Computed values

BN (F-43m), recoiling B atom, bonded to 4 N, 184-atom cell at 0 K, kicked about 3° off [-1-1-1], 68° from pointing at a bonded neighbour, on a line that passes 0.2 Å from the N atom 4.7 Å ahead, one trajectory after a recoil of 61.6 eV by r2SCAN molecular dynamics -> distance of the primary knock-on atom (PKA) from its initial position at 22.57 fs 3.61 Å, distance of the primary knock-on atom (PKA) from its initial position at 34.05 fs 3.19 Å, distance of the primary knock-on atom (PKA) from its initial position at 50.86 fs 2.53 Å, distance of the primary knock-on atom (PKA) from its initial position at 75.93 fs 0.25 Å, distance of the primary knock-on atom (PKA) from its initial position at 114.8 fs 0.79 Å, distance of the primary knock-on atom (PKA) from its initial position at 172.29 fs 0.23 Å
AlAs (aluminium arsenide) (F-43m), As primary knock-on atom (PKA), bonded to 4 Al, 144-atom cell at 0 K, kicked along [0.17 -1 0.01], 48° from pointing at a bonded neighbour, on a line that passes 1.6 Å from the Al atom 4.4 Å ahead, one trajectory after a recoil of 17.2 eV by r2SCAN molecular dynamics -> distance of the primary knock-on atom (PKA) from its initial position at 61.28 fs 3.08 Å, distance of the primary knock-on atom (PKA) from its initial position at 93.47 fs 3.89 Å, distance of the primary knock-on atom (PKA) from its initial position at 137.3 fs 4.34 Å, distance of the primary knock-on atom (PKA) from its initial position at 200.6 fs 5.23 Å, distance of the primary knock-on atom (PKA) from its initial position at 302.87 fs 5.99 Å, distance of the primary knock-on atom (PKA) from its initial position at 453.83 fs 5.05 Å
HfO2 (hafnium dioxide), Hf primary knock-on atom (PKA), monoclinic baddeleyite structure, axes a < b < c, β = 99°, bonded to 7 O, 192-atom cell at 0 K, kicked along [0.39 -0.19 -1], 57° from pointing at a bonded neighbour, on a line that passes 1.2 Å from the O atom 3.5 Å ahead, one trajectory after a recoil of 42.8 eV by r2SCAN molecular dynamics (remark: may be off, as a trajectory didn't conserve energy well) -> distance of the primary knock-on atom (PKA) from its initial position at 92.59 fs 3.72 Å, distance of the primary knock-on atom (PKA) from its initial position at 138.32 fs 3.88 Å, distance of the primary knock-on atom (PKA) from its initial position at 208.14 fs 3.98 Å, distance of the primary knock-on atom (PKA) from its initial position at 309.01 fs 3.79 Å, distance of the primary knock-on atom (PKA) from its initial position at 462.7 fs 3.17 Å, distance of the primary knock-on atom (PKA) from its initial position at 695.07 fs 0.95 Å
Sb2Te3 (antimony tritelluride), Sb primary knock-on atom (PKA), tetradymite structure, bonded to 6 Te, 140-atom cell at 0 K, at r2SCAN+rVV10's lattice, kicked about 3° off the line of one of its bonds, towards that neighbour, 3° from pointing at a bonded neighbour, 54° from the c axis, on a line that passes 0.1 Å from the Te atom 3.0 Å ahead, one trajectory after a recoil of 14.3 eV by r2SCAN molecular dynamics -> distance of the primary knock-on atom (PKA) from its initial position at 862.8 fs 0.43 Å, distance of the primary knock-on atom (PKA) from its initial position at 1290.3 fs 0.50 Å
MoS2 (molybdenum(IV) sulfide), S primary knock-on atom (PKA), 2H polytype, bonded to 3 Mo, 150-atom cell at 0 K, at r2SCAN+rVV10's lattice, kicked along [0.7 0.3 -1 0.48], 31° from pointing at a bonded neighbour, on a line that passes 0.8 Å from the S atom 4.4 Å ahead, one trajectory after a recoil of 51.4 eV by r2SCAN molecular dynamics -> distance of the primary knock-on atom (PKA) from its initial position at 38.92 fs 4.15 Å, distance of the primary knock-on atom (PKA) from its initial position at 58.26 fs 5.31 Å, distance of the primary knock-on atom (PKA) from its initial position at 87.22 fs 6.13 Å, distance of the primary knock-on atom (PKA) from its initial position at 134.12 fs 6.22 Å, distance of the primary knock-on atom (PKA) from its initial position at 197.11 fs 6.90 Å, distance of the primary knock-on atom (PKA) from its initial position at 296.11 fs 6.86 Å
WSe2, recoiling W atom, 2H polytype, bonded to 6 Se, 150-atom cell at 0 K, at r2SCAN+rVV10's lattice, kicked about 3° off [10-10], 65° from pointing at a bonded neighbour, on a line that passes 1.5 Å from the W atom 2.9 Å ahead, one trajectory after a recoil of 29.7 eV by r2SCAN molecular dynamics -> distance of the primary knock-on atom (PKA) from its initial position at 97.07 fs 2.59 Å, distance of the primary knock-on atom (PKA) from its initial position at 145.83 fs 2.73 Å, distance of the primary knock-on atom (PKA) from its initial position at 212.35 fs 2.96 Å, distance of the primary knock-on atom (PKA) from its initial position at 317.51 fs 3.07 Å, distance of the primary knock-on atom (PKA) from its initial position at 469.41 fs 2.65 Å, distance of the primary knock-on atom (PKA) from its initial position at 707.26 fs 2.84 Å